Computed values

B3 Ga3 Sc1 (space group No. 160), on the lattice of GdGa3B3
functional: PBEsol
mean distance to the closest neighbouring atom: 1.927 Å
⟨d⟩ from the Sc site to its 3 NNs: 2.428 Å

Cd1 Mg1 Se3 Zn1 (space group No. 156), on the lattice of MgCdZnS3
functional: PBE
mean distance to the closest neighbouring atom: 2.437 Å
⟨d⟩ from the Se site to its 4 NNs: 2.468 Å

InAlAsSb (space group Pmm2), on the lattice of GaAlAsSb
functional: PBE
mean distance to the closest neighbouring atom: 2.528 Å
⟨d⟩ from the In site to its 4 NNs: 2.667 Å

hexagonal MnNiGe, +3% uniaxial strain along [1-100], other dimensions held
functional: PBE
mean distance to the closest neighbouring atom: 2.467 Å
shortest Ge–neighbor distance in the first coordination shell: 2.386 Å
distance from germanium to the furthest atom in its first coordination sphere: 2.775 Å